Computed values

Within ωB97M-V//ωB97X-D3(BJ), gaseous C7H7O (SMILES [CH2]Oc1ccccc1) (remark: not checked against measurements) is found to have an adiabatic electron affinity of 0.54 eV.
an unsupported (111) nanosheet comprising 5 cationic layers of m-ZrO2 (P21/c) (HF coverage of 1 per 49 Å² on each side) was studied in one-shot HSE06 on r²SCAN+rVV10 orbitals and geometries (remark: not checked against measurements; sensitive to the arrangement of H; the k-mesh can miss a band edge), where its ionisation energy (mean of both faces) equals 8.33 eV, its electron affinity (mean of both faces) equals 2.86 eV and its calculated band gap (counting any surface states) equals 5.47 eV.
Beryllium interstitial migration in ferroelectric orthorhombic HfO2 (path: the lowest for long-range travel along one line, charge +2) was studied in DFT-HSE06 (remark: not checked against measurements), where its lowest principal value of the saddle's elastic dipole less the ground state's orientation average (positive if it expands the crystal) equals -6.7 eV, its middle principal value of the saddle's elastic dipole less the ground state's orientation average (positive if it expands the crystal) equals -0.9 eV and its highest principal value of the saddle's elastic dipole less the ground state's orientation average (positive if it expands the crystal) equals 6.1 eV.
Within DFT-r2SCAN, the 12 O atoms (those within 4 Å of the defect) at an O vacancy (charge 0; the missing O was bonded to 3 Ga; nearest metals Ga at 1.5 Å, Ga at 1.6 Å, Ga at 2.2 Å, Ga at 3.4 Å and Ga at 3.7 Å) in amorphous gallium-zinc oxide (5:1 Ga:Zn) (remark: not checked against measurements; a learned potential made the glass) is found to have a mean initial-state O 1s binding-energy shift (relative to the same atoms without the defect) of -0.02 eV.
Within DFT-HSE06, the Mn_Sn defect in rutile SnO2 [#136] (remark: the carriers may be the host's own; a charge may not be stable; this method missed its lab check) is found to have a highest stable charge of 1 e.
Within r²SCAN + Landauer transport, Al at the (21-31) twin boundary in hcp Ru (substituting for Ru, 1.07 solute atoms per nm²) (remark: this method missed its lab check on pure metals' clean boundaries; may not be converged) is found to have a specific resistance added to the clean boundary's of 0.060 fΩ m², a specific resistance of 0.828 fΩ m², a mean electron reflection probability of 55.7 % and a Landauer conductance per area of 0.6726 ×10¹⁵ S/m².
Mo–Te divacancy in freestanding monolayer 2H-MoTe2 was studied in r²SCAN+rVV10 (remark: not checked against measurements), where its binding energy (positive if they attract) (between neutral defects) equals 1.86 eV.
Within rev-vdW-DF2, the band of the wag of NH2 bonded to Si (mixed with the motion of the slab's own bonds; Si-N stretch of NH2 bonded to Si; 6 modes per cell) on β-Si3N4(10-10) with 4.5 NH2 and 4.5 NH per nm² (1.3 nm² cell) (remark: such values missed their lab check in r2SCAN+rVV10; less sure, as it couples to atoms that were held) is found to have a harmonic wavenumber (intensity-weighted mean) of 696 cm-1.